First-principles data

| compound | space group | method | result |
|---|---|---|---|
| Tl2BaPuBr8 | P2/m | r2SCAN+rVV10 | unsigned on-site spin magnetic moment (Pu, w/ SOC) 3.93 Bohr magnetons |
| Li7AmO6 | R3 | r2SCAN | unsigned on-site spin magnetic moment (Am, w/ SOC) 3.75 Bohr magnetons; net μ_spin (SOC) 3.88 μB per formula unit |
| Gd4OsCl4 | C2/c | r2SCAN+rVV10 | unsigned on-site spin magnetic moment (Gd, w/ SOC) 7.06 Bohr magnetons |
| Y6FeBi2 | P-62m | r2SCAN+rVV10 | unsigned on-site spin magnetic moment (Fe, w/ SOC) 2.76 Bohr magnetons; net μ_spin (SOC) 0.58 μB per formula unit |